Within HSE06, ordered Ga₀.₆Al₀.₄P₀.₄Sb₀.₆ in I-4m2 is found to have a calculated direct band gap of 0.909 eV. CsRb3Zn2Sn2 in Pm was studied in HSE12s, where its calculated direct band gap equals 0.845 eV. Within SevenNet-0 (machine-learned potential), MgSnBr6 in R-3 is found to have a G_H of 11.56 GPa, an E_VRH of 28.85 GPa, a second-order elastic constant C11 of 31.01 GPa, a second-order elastic constant C12 of 8.67 GPa, a second-order elastic constant C13 of 13.35 GPa and a second-order elastic constant C33 of 42.27 GPa. Within SevenNet-0 (machine-learned potential), WCo₂Ni in P4/mmm (+2.4% [001] uniaxial strain) is found to have an average volume per atom of 11.8 Å^3/atom. Within optB88-vdW, SrMg₂InGe in I4mm (P = 3 GPa) is found to have a density of electronic states g(E) within roughly 0.2 eV on either side of the Fermi level of 0.256 states/eV per atom. Within SevenNet-0 (machine-learned potential), ordered Cs₀.₅Na₀.₅BiTi₂O₆ in Amm2 (remark: without LO-TO splitting) is found to have a highest optical phonon frequency at Γ of 835 cm⁻¹. Within r2SCAN, Ag2AlBSe4 in I-4 is found to have a calculated direct band gap of 1.851 eV. Within PET-OMat-S (machine-learned potential), cubic Laves phase TaBe₂ is found to have an average volume per atom of 11.5 Å^3/atom. Zn2Cd2S2SeTe in Amm2 was studied in PET-OMat-S (machine-learned potential) (remark: without LO-TO splitting), where its highest optical phonon frequency at Γ equals 253 cm⁻¹. C12H4F4Cl2Se2 in P-1 (-1.5% uniaxial strain along [010]) was studied in rVV10, where its calculated direct band gap equals 1.460 eV. FeCuGa2 in P4/mmm was studied in r2SCAN (remark: doubtful: it relaxed to a cell whose proportions differ from the given one's by over 8%), where its average volume per atom equals 13.1 Å^3/atom. C12H10Cl2HgN2O4 in P-1 (at 1 GPa) was studied in HSE12, where its calculated band gap E_g equals 3.67 eV.